{"formula": "Si–N bond-breaking step in wet etching of silicon nitride by aqueous F⁻ (SiF-NH at one corner of a Si₄(NH)₆ cage cluster, H at the others)", "case": "3 additional explicit H₂O, etchant at 1 mol L⁻¹, associative reaction path", "xc": "LC-ωPBE-D3(BJ)/SMD//B3LYP-D4", "remark": "this method missed its lab check", "Gibbs energy ΔG at 25 °C of the third intermediate (an adduct) referenced to infinitely separated reactants [kJ/mol]": 42.1}
{"formula": "oxalic acid cleavage of the Ta-O bond in TaO(OH)₂-OTaO(OH)₂, a cluster model of Ta₂O₅, in aqueous solution", "case": "microsolvated by 3 extra waters, 1 mol/L etchant, metal binds the entering ligand first", "xc": "r2SCAN-D4/SMD//B3LYP-D4", "remark": "this method missed its lab check; includes the metal's uptake of water; the metal may hold too few waters; forms with a further bridge, which can be much lower, were left out", "Gibbs free energy of the third intermediate (bond intact, new non-water ligand on the metal) relative to the separated reactants at 25 °C [kJ/mol]": -121.9, "relative Gibbs energy of TS4 (Ta-O bond breaking, 25 °C, separated reactants set to zero) [kJ/mol]": -86.8, "product-complex free energy at 25 °C, referenced to the free reactants [kJ/mol]": -114.5}
{"formula": "aqueous cleavage of the Ge-O bond of Ge(OH)3-OSiH3 (a cluster model of SiGe's oxide) by oxalic acid", "case": "3 additional explicit H₂O, etchant at 1 mol L⁻¹, associative reaction path", "xc": "PBE0-D3(BJ)/SMD//B3LYP-D4", "remark": "this method missed its lab check", "Gibbs energy ΔG at 25 °C of the third intermediate (an adduct) referenced to infinitely separated reactants [kJ/mol]": 5.9, "free energy ΔG of the fourth reaction intermediate referenced to infinitely separated reactants (adduct, 25 °C) [kJ/mol]": 10.4, "Gibbs energy of the hydrogen-transfer transition state TS5 referenced to infinitely separated reactants at 25 °C [kJ/mol]": 25.4, "Gibbs free energy of the fifth intermediate (adduct) relative to the separated reactants at 25 °C [kJ/mol]": 25.9, "relative Gibbs energy of adduct IM6 at 25 °C (separated reactants = 0) [kJ/mol]": 38.1, "ΔG of the seventh saddle point relative to separated reactants, breaking of the Ge-O bond, 25 °C [kJ/mol]": 37.8}
{"formula": "H₂O₂-mediated cleavage of the Ti–N bond in aqueous solution (O–O bond preserved, oxidised titanium nitride surface modelled as a TiF₃-NHTi(OH)₃ cluster)", "case": "microsolvated by 3 extra waters, 1 mol/L etchant, metal binds the entering ligand first", "xc": "PBE0-D3(BJ)/SMD//B3LYP-D4", "remark": "this method missed its lab check; includes the metal's uptake of water; the metal may hold too few waters; forms with a further bridge, which can be much lower, were left out", "Gibbs free energy of the third intermediate (bond intact, new non-water ligand on the metal) relative to the separated reactants at 25 °C [kJ/mol]": -89.4, "relative Gibbs energy of TS4 (Ti-N bond breaking, 25 °C, separated reactants set to zero) [kJ/mol]": -64.9, "product-complex free energy at 25 °C, referenced to the free reactants [kJ/mol]": -156.4}
{"formula": "reaction of the F⁻ anion with the silicon nitride model compound SiF₃-NHSi(OH)₃ to break the Si–N bond under aqueous conditions", "case": "3 additional explicit H₂O, etchant at 1 mol L⁻¹, associative reaction path", "xc": "ωB97M-V/C-PCM//B3LYP-D4", "remark": "this method missed its lab check", "Gibbs energy ΔG at 25 °C of the third intermediate (an adduct) referenced to infinitely separated reactants [kJ/mol]": -65.6, "relative Gibbs energy of TS4 (Si-N bond breaking, 25 °C, separated reactants set to zero) [kJ/mol]": -52.3, "product-complex free energy at 25 °C, referenced to the free reactants [kJ/mol]": -68.1}
{"formula": "H₃PO₄-assisted SiF₃-NHSi(NH₂)₃ + H2O reaction (aqueous Si–N cleavage, silicon nitride cluster model)", "case": "3 additional explicit H₂O, etchant at 1 mol L⁻¹, associative reaction path", "xc": "ωB97M-V/SMD//B3LYP-D4", "remark": "this method missed its lab check", "Gibbs energy ΔG at 25 °C of the third intermediate (an adduct) referenced to infinitely separated reactants [kJ/mol]": -27.2, "relative Gibbs energy of TS4 (Si-N bond breaking, 25 °C, separated reactants set to zero) [kJ/mol]": -23.5, "product-complex free energy at 25 °C, referenced to the free reactants [kJ/mol]": -53.8}
{"formula": "neutral Si–N hydrolysis of Si(NHSiH₃)(NH₂)₂-NHSiH₃ (Si3N4 cluster model) in water", "case": "neat H₂O, associative path, 3 added explicit H₂O", "xc": "r2SCAN-D4/SMD//B3LYP-D4", "remark": "this method missed its lab check", "Gibbs energy ΔG at 25 °C of the third intermediate (an adduct) referenced to infinitely separated reactants [kJ/mol]": 29.9}
{"formula": "the aqueous cleavage of the Zr-O bond of Zr(OH)3-OZr(OH)3 (a cluster model of ZrO2) by HF2⁻", "case": "1 further explicit water, etchant at 1 mol/L, a path on which the metal first binds the new group", "xc": "r2SCAN-D4/SMD//B3LYP-D4", "remark": "this method missed its lab check; includes the metal's uptake of water; the metal may hold too few waters; with so few waters the separated reactants lie too high, so the etchant seems too reactive; forms with a further bridge, which can be much lower, were left out", "Gibbs free energy of the third intermediate (bond intact, new non-water ligand on the metal) relative to the separated reactants at 25 °C [kJ/mol]": -116.4, "product-complex free energy at 25 °C, referenced to the free reactants [kJ/mol]": -73.8}